Crystal, Space group, System, Functional, Remark, Result
TiPd₂, I4/mmm, -, WC, -, density of states within about 0.4 eV of the Fermi level 0.656 states/eV per atom
IrSn, P-3m1, "tantalum incorporated on the tin sublattice, on 1 of 18 sublattice sites", LDA, -, density of states within about 0.4 eV of the Fermi level 0.425 states/eV per atom
(110)-oriented FeRhPd surface, P4/nmm, 5.7 Å thick film, PBEsol, -, net moment 1.2 μB per atom
HfTiS₂Se₂, P2/m, "neutral selenium-site vacancy, 24-site supercell", r²SCAN+D3(BJ), -, density of states within about 0.4 eV of the Fermi level 0.485 states/eV per atom
(001)-oriented Au₃Sn₂Sb surface, C2/c, 9.5 Å thick film, r²SCAN+D3(BJ)-ATM, doubtful: it includes the strain energy of another functional's geometry, surface energy 0.8 J/m²
Ag5Al4, I4/mmm, "(100) surface, 8.7 Å film", vdW-DF-cx, doubtful: it includes the strain energy of another functional's geometry, surface energy 1.3 J/m²
HfZrSbAs, P6₃mc, "titanium incorporated on the zirconium sublattice, on 1 of 8 sublattice sites", r²SCAN, -, substitution energy 0.7 eV
(100)-oriented PtNi₄Cu₄ surface, I4/mmm, 7.6 Å thick film, HSE06, doubtful: it includes the strain energy of another functional's geometry, surface energy 0.8 J/m²
In₂SeS, -, free-standing 2D crystal, r²SCAN, -, electron affinity 4.3 eV
Sr₂H₃B₅O₁₁, C2, "nitrogen incorporated on the oxygen sublattice (site 6 of 6), on 1 of 22 sublattice sites", r²SCAN+rVV10, -, substitution energy 5.1 eV
Cs₅Nb₂S₄Cl₉, Immm, "bromine incorporated on the chlorine sublattice (site 2 of 3), on 1 of 18 sublattice sites", HSE06, -, calculated widest gap near the Fermi level 2.874 eV; calculated gap between filled and empty levels 2.874 eV
(110)-oriented Sc₅Al₃ surface, P4/mmm, 6.6 Å thick film, r²SCAN, -, surface energy 1.3 J/m²
Pt₃Au₂Cu₄, C2/m, "neutral platinum-site vacancy (next to 3 Au, 6 Cu and 3 Pt), 36-atom host supercell, chemical potentials taken from the elemental phases", r²SCAN, -, defect formation energy 1.0 eV
Bi₂Sb₂S₃Te₃, P2/m, -, rVV10, -, bulk modulus 33 GPa
CuCdBi, F-43m, -, r²SCAN, -, density of states within about 0.4 eV of the Fermi level 0.334 states/eV per atom
ZrMoSi₄C₆, Pmm2, "neutral zirconium-site vacancy, 48-site supercell", TASK, -, density of states within about 0.4 eV of the Fermi level 0.169 states/eV per atom